| Formula | Symmetry | System | Method | Result | experiment |
|---|---|---|---|---|---|
| lanthanum iron silicide (LaFeSi) | #129 | -4.5% axial strain in the [001] direction | PBEsol | lowest zone-center optical phonon frequency (negative if imaginary) 98.46 cm-1 | - |
| A15 Nb3Pt | Pm-3n | - | PBE | lowest zone-center optical phonon frequency (negative if imaginary) 67.48 cm-1 | - |
| niobium boride (NbB$_{2}$) | #191 | at the lattice parameters of ZrB$_{2}$ | PBEsol | lowest zone-center optical phonon frequency (negative if imaginary) 346.1 cm-1 | - |
| niobium tungsten sulfide (NbWS$_{4}$) | - | nanosheet | PBE | lowest zone-center optical phonon frequency (negative if imaginary) 129.8 cm-1 | - |
| yttrium scandium aluminum nitride (YScAlN$_{3}$) | #156 | - | PET-MAD-S 1.6 (machine-learned potential) | lowest zone-center optical phonon frequency (negative if imaginary) 151.5 cm-1 | - |
| platinum selenide (PtSe$_{2}$) | - | nanosheet, +1.5% equibiaxial in-plane strain | PBE | lowest zone-center optical phonon frequency (negative if imaginary) 166.1 cm-1 | - |
| scandium indium aluminum nitride (ScInAl$_{2}$N$_{4}$) | #111 | - | PBEsol | lowest zone-center optical phonon frequency (negative if imaginary) 167.1 cm-1; direction-averaged optical dielectric constant 6.010; mean long-wavelength refractive index 2.452; refractive index difference n$_{e}$ − n$_{o}$ 0.061 | - |
| Ga$_{2}$SeS | #187 | - | PBE+D3(BJ) | lowest zone-center optical phonon frequency (negative if imaginary) 22.52 cm-1 | - |
| sodium bismuth zirconium oxide (NaBiZr$_{2}$O$_{6}$) | #146 | -2% isotropic strain within the (10$\bar{1}$0) plane | PBEsol | lowest zone-center optical phonon frequency (negative if imaginary) 118.0 cm-1; direction-averaged optical dielectric constant 5.360; mean long-wavelength refractive index 2.315 | - |
| C15 SrPd2 | Fd-3m | on the lattice of SrRh2 | PBEsol | lowest zone-center optical phonon frequency (negative if imaginary) 84.60 cm-1 | - |
| VNb$_{2}$CN$_{2}$ | #156 | - | PET-MAD-S 1.6 (machine-learned potential) | lowest zone-center optical phonon frequency (negative if imaginary) 157.2 cm-1 | - |
| PbZnSe2 | P3m1 | - | PET-OMat-S (machine-learned potential) | lowest zone-center optical phonon frequency (negative if imaginary) 23.96 cm-1 | - |
| cadmium mercury zinc sulfide (CdHgZnS$_{3}$) | #156 | -3.6% biaxial (0001) strain at constant perpendicular cell length | Stillinger-Weber (force field) | lowest zone-center optical phonon frequency (negative if imaginary) 62.25 cm-1 | - |
| Sn$_{2}$Ge$_{3}$Te$_{5}$ | #12 | - | MACE-MPA-0 (machine-learned potential) | lowest zone-center optical phonon frequency (negative if imaginary) -53.58 cm-1 | - |
| potassium fluoride (KF) | #225 | +1% axial strain in the [001] direction | PBE+D3(BJ) | lowest zone-center optical phonon frequency (negative if imaginary) 167.7 cm-1; direction-averaged optical dielectric constant 1.980; mean long-wavelength refractive index 1.407; refractive index difference n$_{e}$ − n$_{o}$ 0.000 | unstrained KF (Fm-3m): electronic permittivity = 1.85 (square of refractive index), refractive index = 1.355 (extrapolated to infinite wavelength) |
| intermetallic Cd$_{2}$AgIn | #216 | - | PET-OMat-S (machine-learned potential) | lowest zone-center optical phonon frequency (negative if imaginary) 56.81 cm-1 | - |
| tantalum tungsten arsenide (TaWAs$_{2}$) | #25 | - | optB88-vdW | lowest zone-center optical phonon frequency (negative if imaginary) 71.68 cm-1 | - |
| lutetium samarium telluride (LuSmTe$_{2}$) | #166 | - | PET-OMat-S (machine-learned potential) | lowest zone-center optical phonon frequency (negative if imaginary) 54.01 cm-1 | - |
| indium aluminum nitride (InAl$_{3}$N$_{4}$) | #156 | - | PBE | lowest zone-center optical phonon frequency (negative if imaginary) 93.87 cm-1; direction-averaged optical dielectric constant 5.388 | - |
| BaLaNi2S6 | Fm-3m | - | PET-OMat-S (machine-learned potential) | lowest zone-center optical phonon frequency (negative if imaginary) -126.8 cm-1 | - |
| BAlPSb | Pmm2 | - | PBE | lowest zone-center optical phonon frequency (negative if imaginary) 116.7 cm-1 | - |
| wurtzite GaAs | P63mc | -1.2% biaxial strain in the (0001) plane | PBE | lowest zone-center optical phonon frequency (negative if imaginary) 55.65 cm-1 | - |
| magnesium zinc oxide (Mg$_{2}$ZnO$_{3}$) | #12 | -3% biaxial (001) strain at constant perpendicular cell length | PBEsol | lowest zone-center optical phonon frequency (negative if imaginary) 151.1 cm-1; direction-averaged optical dielectric constant 3.672; mean long-wavelength refractive index 1.916 | - |
| zirconium sulfide (ZrS$_{2}$) | - | nanosheet, +1% equibiaxial in-plane strain | PBEsol | lowest zone-center optical phonon frequency (negative if imaginary) 156.7 cm-1 | - |